Computed values

With LDA, we obtain for Si₂CGe in Cm, #8 a density of states within about 0.2 eV of the Fermi level of 0.130 states/eV per atom.
Calculations on PtMgO₂ in R-3m, #166 with r2SCAN yield a density of states within about 0.2 eV of the Fermi level of 1.207 states/eV per atom and a mean Fermi velocity of 1.683 10⁵ m/s.
With PBEsol, we obtain for PbSnIn₂Sr₂ in P3m1, #156 a density of states within about 0.2 eV of the Fermi level of 0.307 states/eV per atom.
With PBE, we obtain for vanadium diphosphide (VP₂) in C2/m, #12 (remark: doubtful) a density of states within about 0.2 eV of the Fermi level of 0.156 states/eV per atom.
Calculations on InPtCe in P-62m, #189 (biaxial ε_∥ = +0.5%, (0001) plane) with RPBE+SOC yield a density of states within about 0.2 eV of the Fermi level of 1.663 states/eV per atom.
With PW91, we obtain for Ni3B in R-3c (remark: doubtful) a density of states within about 0.2 eV of the Fermi level of 0.462 states/eV per atom.
Calculations on EuCd2As2 in P-3m1 with PBE (remark: doubtful) yield a density of states within about 0.2 eV of the Fermi level of 0.283 states/eV per atom and a spin polarisation near the Fermi level of 85.01 %.
With RPBE+D3, we obtain for P₄S₃Se₃ in Cm, #8 (biaxial ε_∥ = +1.2%, (001) plane) (remark: doubtful) a density of states within about 0.2 eV of the Fermi level of 0.113 states/eV per atom.
Calculations on ScCsBr₂Cl in P4/mmm, #123 (biaxial ε_∥ = +1.5%, (110) plane) with PBEsol yield a density of states within about 0.2 eV of the Fermi level of 0.542 states/eV per atom, an energy relative to the unstrained cell of 2.250 meV/atom and a mean in-plane stress, positive in tension of 0.865 GPa.
Calculations on Nb₂CaPbO₆ in P4/mmm, #123 with PBE yield a density of states within about 0.2 eV of the Fermi level of 0.298 states/eV per atom.
With LDA (VWN), we obtain for ReSTe in P-6m2, #187 a density of states within about 0.2 eV of the Fermi level of 0.877 states/eV per atom.
Calculations on B2 ScRu in Pm-3m with rSCAN yield a density of states within about 0.2 eV of the Fermi level of 0.782 states/eV per atom and a mean Fermi velocity of 5.943 10⁵ m/s.